DFT results

At the r²SCAN level, AgCu2PTe4 (space group I-42m) shows a formation energy per atom of 0.0 eV/atom. At the r²SCAN+rVV10 level, CuRhHfSi₂ (space group I4̄m2) shows a formation energy per atom of -0.7 eV/atom. At the SCAN level, Hf2Cr3Mn (space group R-3m) shows a formation energy per atom of -0.1 eV/atom. According to r²SCAN, La6Sb2Bi3As (space group C2) has a formation energy per atom of -1.5 eV/atom. In the lab, AlAu (β) shows a formation enthalpy of -77.4 kJ/mol. At the PET-OMat-S (machine-learned potential) level, AlAu (space group P6₃/mmc) shows a formation energy per atom of -0.3 eV/atom. At the PBEsol level, Sr2PdPtGe6 (space group Amm2) shows a formation energy per atom of -0.6 eV/atom. At the optB88-vdW level, Rh4SiP (space group R-3m) shows a formation energy per atom of -0.7 eV/atom. At the PET-OMat-S (machine-learned potential) level, PdNiMo₂Ti₈ (space group I4/mmm) shows a formation energy per atom of -0.2 eV/atom. At the PET-MAD-S 1.6 (machine-learned potential) level, InGa₃PBi₃ (space group Amm2) shows a formation energy per atom of 0.0 eV/atom. At the PBEsol level, Sc2AgGa3 (space group Pmm2) shows a formation energy per atom of -0.6 eV/atom. At the r²SCAN-L level, ZnNbCu4 (space group F-43m) shows a formation energy per atom of 0.1 eV/atom. According to HSE06, Ru₃Ti₃GeSi₂ (space group P6̄2m) (remark: doubtful: it includes the strain energy of another functional's geometry) has a formation energy per atom of -0.9 eV/atom. According to r²SCAN, AlIn₂P₂As (space group I4̄m2) has a formation energy per atom of -0.5 eV/atom. At the SevenNet-0 (machine-learned potential) level, Co₂Rh₃Ca₂B₄ (space group Fmmm) shows a formation energy per atom of -0.6 eV/atom. According to r²SCAN, BeCsBr₃ (space group Cmc2₁) has a formation energy per atom of -1.7 eV/atom. At the PET-MAD-S 1.6 (machine-learned potential) level, InNaRb₂I₄ (space group P2/m) shows a formation energy per atom of -1.5 eV/atom. At the SevenNet-0+D3(BJ) (machine-learned potential) level, SrAcInO4 (space group I4mm) shows a formation energy per atom of -2.6 eV/atom. At the LDA level, CuPt-type GaAs₀.₅Sb₀.₅ shows a formation energy per atom of -0.2 eV/atom. According to HSE06, Bi₂Au₃KRb₂ (space group R3̄m) has a formation energy per atom of -0.4 eV/atom. At the HSE06 level, Mo2AsP (space group Imm2) shows a formation energy per atom of -0.5 eV/atom. At the HSE06 level, GaPtCaBa (space group R3m) (remark: doubtful: it includes the strain energy of another functional's geometry) shows a formation energy per atom of -0.7 eV/atom. According to optB86b-vdW, PbSrSeO₆ (space group P312) has a formation energy per atom of -1.4 eV/atom. According to HSE06, ordered Sn₀.₅Ge₀.₅ (space group Imm2) (remark: doubtful: it includes the strain energy of another functional's geometry) has a formation energy per atom of 0.0 eV/atom. At the PET-OMat-S (machine-learned potential) level, ordered Ba₀.₅SrCa₁.₅SiCl₂ (space group C2) shows a formation energy per atom of -1.5 eV/atom. At the r²SCAN level, In₂AgAuCo (space group P3m1) shows a formation energy per atom of 0.1 eV/atom. At the PET-OMat-S (machine-learned potential) level, Hf4Si3Ge (space group Pm) shows a formation energy per atom of -0.8 eV/atom. At the PET-OMat-S (machine-learned potential) level, ordered Mg₁.₅Zn₀.₅Si (space group Pn3̄m) shows a formation energy per atom of -0.1 eV/atom. At the HSE06 level, SbAsP6 (space group R3) shows a formation energy per atom of 0.1 eV/atom. At the SevenNet-0 (machine-learned potential) level, Li6AgAuO2 (space group P-6m2) shows a formation energy per atom of -0.9 eV/atom. At the SevenNet-0 (machine-learned potential) level, ordered SbP₀.₅As₁.₅Al (space group R3m) shows a formation energy per atom of -0.2 eV/atom. In the lab, Ni2SiO4 (Fd-3m) shows a formation enthalpy of -2.03 eV/atom (spinel, 298 K). According to AM05, Ni2SiO4 (space group Fd-3m) (remark: doubtful: it includes the strain energy of another functional's geometry) has a formation energy per atom of -1.6 eV/atom. According to LAK, V5TaIr2 (space group P-4m2) (remark: doubtful: it includes the strain energy of another functional's geometry) has a formation energy per atom of -0.6 eV/atom.